α-Cr, (1 1 0) surface plane, film 6.0 angstroms in thickness
functional: DFT (PBE)
remark: doubtful
surface energy: 3.43 J/m2
experiment: Cr (bcc, Im-3m): mean surface energy = 2.2 J/m²

alpha-Bi, (0001) surface plane, film 11.6 angstroms in thickness
functional: WC
remark: doubtful: it includes the strain energy of another functional's geometry
surface energy: 0.32 J/m2
experiment: Bi (phase not stated): mean surface energy = 0.55 J/m² (523 K, approximate value)

CdSrSi3 in I4mm, (1 0 0) surface plane, film 4.6 angstroms in thickness
functional: r2SCAN+D4
remark: doubtful: it includes the strain energy of another functional's geometry
surface energy: 0.65 J/m2

MgZnO2 in R-3m, (10-10) surface, 5.3 Å film
functional: PBE+D3(BJ)
remark: doubtful: it includes the strain energy of another functional's geometry
surface energy: 2.01 J/m2

Ir3Fe in Pm-3m, (1 1 1) surface plane, film 6.5 angstroms in thickness
functional: DFT (PBE)
remark: doubtful: it includes the strain energy of another functional's geometry
surface energy: 2.31 J/m2

bcc Fe, (0 0 1) surface plane, film 5.7 angstroms in thickness
functional: MACE-MPA-0 (machine-learned potential)
surface energy: 2.52 J/m2
experiment: Fe (Im-3m): mean surface energy = 2.1 J/m² (generally measured just below the melting point)

Al2Ga2InAs5 in R3m, (11-20) surface plane, film 4.0 angstroms in thickness
functional: DFT (LDA)
surface energy: 0.65 J/m2

Zr2Cu in C2/m, (1 1 0) surface plane, film 9.0 angstroms in thickness
functional: PET-OMat-S (machine-learned potential)
surface energy: 1.62 J/m2

CuCrS2 in R3m, (11-20) surface, 6.9 Å film
functional: PBE+U
remark: doubtful: it includes the strain energy of another functional's geometry
surface energy: 0.78 J/m2

SnHfO4 in P21/m, (0 1 0) surface plane, film 6.9 angstroms in thickness
functional: DFT (PBEsol)
surface energy: 1.26 J/m2

CuNiO4 in Imma, (1 1 0) surface plane, film 6.0 angstroms in thickness
functional: DFT (r2SCAN)
remark: doubtful: it includes the strain energy of another functional's geometry
surface energy: 0.96 J/m2

CoNiSi2 in P21, (001) surface, 13.4 Å film
functional: PET-OMat-S (machine-learned potential)
surface energy: 1.14 J/m2

B2 MoTa, (1 1 0) surface plane, film 9.0 angstroms in thickness
functional: DFT (PBEsol)
surface energy: 2.95 J/m2

hexagonal WO3 in P6/mmm, (11-20) surface plane, film 12.3 angstroms in thickness
functional: PET-OMat-S (machine-learned potential)
surface energy: 1.25 J/m2

zinc-blende BP, (1 1 0) surface plane, film 16.0 angstroms in thickness
functional: DFT (LDA)
surface energy: 2.41 J/m2

AlGa2NAs2 in I-4m2, (1 0 0) surface plane, film 7.6 angstroms in thickness
functional: PET-OMat-S+D3(BJ) (machine-learned potential)
surface energy: 0.80 J/m2

TiHfGe2Si2 in F222, (1 1 0) surface plane, film 6.5 angstroms in thickness
functional: DFT (PBEsol)
surface energy: 1.81 J/m2

TaGe2 in P6222, (0001) surface, 9.1 Å film
functional: DFT (r2SCAN)
remark: doubtful: it includes the strain energy of another functional's geometry
surface energy: 1.91 J/m2

InCr2 in I4/mmm, (1 1 0) surface plane, film 10.6 angstroms in thickness
functional: DFT (PBEsol)
surface energy: 1.66 J/m2

NiFe2Ru in P4/mmm, (1 1 0) surface plane, film 4.2 angstroms in thickness
functional: DFT (PBE)
surface energy: 2.01 J/m2

wurtzite GaAs in P63mc, (10-10) surface, 10.6 Å film
functional: SevenNet-l3i5 (machine-learned potential)
surface energy: 0.47 J/m2
experiment: GaAs (F-43m): surface energy = 0.76 J/m² ((110) face, fracture surface energy)

TiZrHfN3 in Imm2, (0 1 0) surface plane, film 4.5 angstroms in thickness
functional: DFT (PBE)
surface energy: 1.39 J/m2

Ga5InP3As3 in P31m, (10-10) surface plane, film 6.0 angstroms in thickness
functional: PET-OMat-S (machine-learned potential)
surface energy: 0.53 J/m2

Ag in Fm-3m, (0 0 1) surface plane, film 8.1 angstroms in thickness
functional: SCC-DFTB (tight binding)
surface energy: 1.20 J/m2
experiment: Ag (Fm-3m): mean surface energy = 1.14 J/m²

tetragonal HfO2, (1 0 0) surface plane, film 5.4 angstroms in thickness
functional: PW91
remark: doubtful: it includes the strain energy of another functional's geometry
surface energy: 1.86 J/m2

NaCsCl2 in R-3m, (11-20) surface plane, film 4.4 angstroms in thickness
functional: SCAN
remark: doubtful: it includes the strain energy of another functional's geometry
surface energy: 0.15 J/m2

trigonal Te in P3221, (0001) surface plane, film 9.9 angstroms in thickness
functional: r2SCAN+rVV10
remark: doubtful: it includes the strain energy of another functional's geometry
surface energy: 0.57 J/m2

MnP-type NiSi, (0 0 1) surface plane, film 5.5 angstroms in thickness
functional: DFT (PBEsol)
surface energy: 2.09 J/m2

MgZn2-type Re2Zr, (10-10) surface plane, film 13.7 angstroms in thickness
functional: DFT (PBE)
surface energy: 2.68 J/m2

C40 NbSi2 in P6422, (0001) surface plane, film 6.6 angstroms in thickness
functional: PET-OMAD-S (machine-learned potential)
surface energy: 2.13 J/m2

Ti2N2O in Cmc21, (0 1 0) surface plane, film 6.0 angstroms in thickness
functional: MACE-MPA-0 (machine-learned potential)
surface energy: 1.24 J/m2

VSiC2 in R3m, (11-20) surface plane, film 7.7 angstroms in thickness
functional: DFT (PBE)
remark: doubtful: it includes the strain energy of another functional's geometry
surface energy: 2.19 J/m2